Calculated properties

Formula  System  Functional  Remark  Result
bare TiN(100) slab  reaction [C2H6N]* + Ru(tmm)(CO)3 → [C2H6N]Ru(tmm)(CO)2* + CO (Ru(tmm)(CO)3 = tricarbonyl(trimethylenemethane)ruthenium) at a full inhibitor layer of bis(dimethylamino)dimethylsilane (bound by SiMe2(NMe2)2 → SiC4H12N* + C2H6N*; 1.1 per nm²), 1.78 nm² periodic slab, gas held at 10 Pa  transition-state theory on rev-vdW-DF2//r²SCAN+rVV10  not checked against measurements; its electronic state is in doubt; other bonds change too; with estimated vibrations  log10 k_r (reverse reaction, k_r in s⁻¹) at 250 °C 10.5; E_a,des of the gaseous product at 250 °C (Arrhenius) 0.89 eV; common logarithm of k_des in s⁻¹ for the volatile product at 250 °C 5.3
clean tungsten (110) surface  reaction C6H6N* + H2 → aniline + H* at a full inhibitor layer of aniline (bound by aniline → C6H6N* + ½ H2; 2.0 per nm²), 1.48 nm² periodic slab, gas held at 10 Pa  transition-state theory on rev-vdW-DF2//r²SCAN+rVV10  r2SCAN+rVV10 missed its lab check on layers' densities and losses; a barrierless path may exist; the saddle covers only part of the step  log10 k_r (reverse reaction, k_r in s⁻¹) at 250 °C 6.6; log10 of the reaction probability at 250 °C -15.3
bare Mo(110)  reaction Mo(PhEt)2 → C16H19Mo* + H* (by C-H scission; Mo(PhEt)2 = bis(ethylbenzene)molybdenum), 1.12 nm² cell, gas at 10 Pa  transition-state theory on optB88-vdW//r²SCAN+rVV10  r2SCAN+rVV10 missed its lab check on sticking probabilities; a lower path may exist; crowded by its periodic images  log10 k_r (reverse reaction, k_r in s⁻¹) at 250 °C 0.6
clean ruthenium (0001) surface  reaction HfCp(NMe2)3 → C11H22HfN3* + H* (by C-H scission; HfCp(NMe2)3 = (cyclopentadienyl)tris(dimethylamido)hafnium) at a full inhibitor layer of iodoethane (bound by EtI → C2H4* + I* + ½ H2; 2.5 per nm²), 1.57 nm² periodic slab, gas held at 10 Pa  transition-state theory on optB88-vdW//r²SCAN+rVV10  not checked against measurements; a product has no bond to the surface, and might desorb; an unconfirmed saddle; with estimated vibrations  log10 k_r (reverse reaction, k_r in s⁻¹) at 250 °C 11.3